Calculated properties

Crystal & Symmetry & System & Theory & Theoretical VBM–CBM gap [eV] \\
\hline
orthorhombic B5PAs2Sb2(010) surface & Imm2 & 6.9 Å slab & HISS & 1.16 \\
CmPd3 & - & thin (111)-oriented layer, t ≈ 7 Å, Pb replacing the outermost Cm atoms & HSE06 hybrid DFT & 0.00 \\
cubic MgNbCo2(110) surface & Fm-3m & 10.6 Å slab & r2SCAN meta-GGA & 0.00 \\
triclinic V2Ni13 & P-1 & - & HISS & 0.00 \\
tetragonal NbNiSi2(100) surface & P4/nmm & 8.9 Å slab & HISS & 0.00 \\
NbCoSi & P4/nmm & (001) surface, 6.2 Å film & r²SCAN+rVV10 & 0.00 \\
rhombohedral Rh2Pd3(10-11) surface & R-3m & 9.4 Å slab & HSE06 hybrid DFT & 0.00 \\
hexagonal Zr2PdAl3(10-10) surface & P63/mmc & 13.9 Å slab & r2SCAN meta-GGA & 0.00 \\
orthorhombic Mg4Sn3(100) surface & Immm & 4.9 Å slab & HSE06 hybrid DFT & 0.00 \\
RhPt3In & Cmcm & - & HSE12 & 0.00 \\
monoclinic Zr3SSe5 & Cm & - & GW (G₀W₀@r²SCAN) & 1.22 \\
orthorhombic SrZnGa2(001) surface & Cmcm & 6.7 Å slab & HSE06 hybrid DFT & 0.00 \\
monoclinic AlGaIn6N6As2 & Cm & - & HSE06 hybrid DFT & 0.00 \\
monoclinic SnGe5(010) surface & P21/m & hydrogen-terminated film, 8.2 Å thick & vdW-DF-cx & 0.80 \\
monoclinic CoTeI & P21/m & 2D sheet, 1L & SCAN & 0.99 \\
monoclinic Fe4Pt3Pd2(001) surface & C2/m & 7.7 Å slab & HSE06 hybrid DFT & 0.00 \\